Hf2In2O7 (C2/m, monoclinic), (010) face, 9.0 Å thin film
functional: HSE06@PBE
E_vac − E_CBM: 3.9 eV

ordered Hg0.25Zn0.75S (Cm, monoclinic), (010) face, 3.9 Å thin film
functional: LAK
E_vac − E_CBM: 3.4 eV

SnZnPAs (R3m, rhombohedral), (11-20) face, 8.3 Å thin film
functional: PBEsol
E_vac − E_CBM: 4.6 eV

ordered Hg0.5Zn0.5F2 (Cmmm, orthorhombic), (100) face, 7.0 Å thin film
functional: LDA
E_vac − E_CBM: 6.9 eV

cubic K2SiF6, (110) face, 11.4 Å thin film
functional: PBEsol
E_vac − E_CBM: 1.3 eV

CdMgSSe (P3m1, trigonal), (11-20) face, 8.3 Å thin film
functional: PBEsol
E_vac − E_CBM: 4.0 eV

wurtzite ZnSe (P63mc, hexagonal), (10-10) face, 14.0 Å thin film
functional: PBEsol
E_vac − E_CBM: 4.2 eV
experiment: ZnSe (cubic, F-43m): electron affinity = 4.09 eV

MgO, (110) surface slab, thickness ≈ 12 Å
functional: TPSS
E_vac − E_CBM: 2.2 eV

Ga2TeSe (P-3m1), sheet, 3 layers
functional: PBE+D3
remark: doubtful
E_vac − E_CBM: 4.3 eV

chalcopyrite GaAgSe2 (I-42d, tetragonal), (110) face, 4.2 Å thin film
functional: LDA
E_vac − E_CBM: 3.9 eV

B3 AlSb, (110) face, 4.4 Å thin film
functional: PBEsol
E_vac − E_CBM: 3.8 eV
experiment: electron affinity = 3.65 eV (single crystal, (110) face, photoelectric threshold minus gap)

stishovite (SiO2), (110) face, 12.0 Å thin film
functional: PBE
E_vac − E_CBM: 4.0 eV
experiment: SiO2 (phase not stated): electron affinity = 0.9 eV

GaSb, (110) surface slab, thickness of about 9 Å, with substitution of the outermost Sb by P
functional: PBEsol
E_vac − E_CBM: 4.5 eV

rutile HfO2, (100) face, 9.6 Å thin film
functional: PBE
E_vac − E_CBM: 3.4 eV
experiment: HfO2 (phase not stated): electron affinity = 2.7 eV

1T-HfS2, two-dimensional (2D) nanosheet, 1-layer
functional: optB86b-vdW
E_vac − E_CBM: 5.2 eV

GeBi2Te4 (R-3m, rhombohedral), two-dimensional (2D) nanosheet, 1-layer
functional: PW91
E_vac − E_CBM: 3.6 eV

GeSb2Se4 (R3m, rhombohedral), two-dimensional (2D) nanosheet, 1-layer
functional: r2SCAN
remark: doubtful
E_vac − E_CBM: 5.5 eV

ordered AlP0.4As0.6 (Cm, monoclinic), (010) face, 4.0 Å thin film
functional: revPBE+D3(BJ)
E_vac − E_CBM: 3.6 eV

TaNO (C2/m, monoclinic), (100) face, 18.7 Å thin film
functional: LDA
E_vac − E_CBM: 4.9 eV

In2GaPAs2 (Cm), (010) surface, 8.3 Å film
functional: revTPSS
E_vac − E_CBM: 3.8 eV

alpha-CaH2, (010) face, 3.5 Å thin film
functional: RPBE
E_vac − E_CBM: 1.5 eV

AgYTe2 (P-421m, tetragonal), (100) face, 10.4 Å thin film
functional: PBEsol
E_vac − E_CBM: 4.7 eV

Zn6P3I2Cl, sheet
functional: HSE06@PBE
remark: doubtful
E_vac − E_CBM: 2.7 eV

Al3PAs2 (I-4m2), (100) surface, 9.9 Å film
functional: PBE+D3
E_vac − E_CBM: 4.6 eV

SnGe2SeTe2 (P3m1, trigonal), (11-20) face, 8.3 Å thin film
functional: HSE06
E_vac − E_CBM: 3.9 eV

BiSb5Te9 (Cm, monoclinic), two-dimensional (2D) nanosheet, thickness of 2 layers
functional: r2SCAN
E_vac − E_CBM: 4.2 eV

MoSTe (Cm, monoclinic), two-dimensional (2D) nanosheet, thickness of 2 layers
functional: HSE06@PBE
remark: doubtful
E_vac − E_CBM: 3.2 eV

TiSiC2 (P3m1, trigonal), (11-20) face, 6.5 Å thin film
functional: LDA
E_vac − E_CBM: 3.8 eV

AlGa2N3 (Imm2, orthorhombic), (010) face, 9.5 Å thin film
functional: HSE06@PBE
E_vac − E_CBM: 3.6 eV

MgGeO3 (C2/m, monoclinic), (001) face, 18.7 Å thin film
functional: PBEsol
E_vac − E_CBM: 3.8 eV

WS2, two-dimensional (2D) nanosheet
functional: PBEsol
E_vac − E_CBM: 3.8 eV

cubic SrF2 (Fm-3m, cubic), (110) face, 10.2 Å thin film
functional: PBEsol
E_vac − E_CBM: 0.9 eV